Computed values

Within r2SCAN, Mn2PdAl [I4/mmm] (remark: the magnetic order is undecided) is found to have a magnetic moment per atom of 0.00 μB per atom. Within r2SCAN, SrAlSbO4 [Pccn] is found to have a magnetic moment per atom of 0.00 μB per atom. the Sc4C3(332) surface [I-43d] was studied in r²SCAN+rVV10 (remark: may be polar), where its surface energy γ equals 2.31 J m-2. Within r2SCAN, B26P3 [P-1] is found to have a theoretical density of 2.57 g/cm^3, an energy above the convex hull of competing phases of 28 meV atom⁻¹ and a cohesive energy (E_coh) of 6.11 eV/atom. Within PBEsol, TiV [Pm-3m] is found to have a site magnetic moment (max.) of 1.27 μ_B, a magnetization of 0.00 T, an absolute value of the spin polarization at EF of 0.00 % and a lowest energy among non-FM spin configurations, referenced to FM of -40 meV per magnetic atom. BaGeO2 [P-1] was studied in r2SCAN, where its average volume per atom equals 18.4 A^3/atom. Within r2SCAN, Hf6Ge [Cm] is found to have a magnetic moment per atom of 0.00 μB per atom. Within r²SCAN+rVV10, Nb2SeO6 [P-1] is found to have a theoretical density of 4.94 g/cm^3, an energy above the convex hull of competing phases of 49 meV atom⁻¹ and a cohesive energy (E_coh) of 6.07 eV/atom. Within r2SCAN, In2Sn3Si2 [P1] is found to have an average volume per atom of 28.8 A^3/atom. AlV(BO3)2 [R-3] was studied in r²SCAN+U (remark: the magnetic order is undecided), where its magnetic moment per atom equals 0.20 μB per atom. Within r²SCAN+U, Cu2NiWO5 [P-1] is found to have a theoretical density of 7.07 g/cm^3 and an energy above the convex hull of competing phases of 73 meV atom⁻¹. Co3In3P4 [P1] was studied in r²SCAN+rVV10 (remark: the magnetic order is undecided), where its site magnetic moment (max.) equals 0.27 μ_B, its magnetization equals 0.02 T, its absolute value of the spin polarization at EF equals 14 % and its lowest energy among non-FM spin configurations, referenced to FM equals 0.0 meV per magnetic atom. Within r2SCAN, Sr2TeO5 [Pnma] (non-spin-polarized) is found to have a theoretical density of 5.73 g/cm^3 and a cohesive energy (E_coh) of 4.83 eV/atom. Within the RPA on the bulk modulus (on r²SCAN's orbitals), Sc2Ni3Si [P63/mmc] is found to have a bulk modulus in the random-phase approximation of 147 GPa. ScSbO4 [I4_1md] was studied in r2SCAN, where its theoretical density equals 5.39 g/cm^3 and its cohesive energy (E_coh) equals 5.52 eV/atom. NiAl2O5 [P-1] was studied in r²SCAN+U, where its E_f equals -2.33 eV/atom.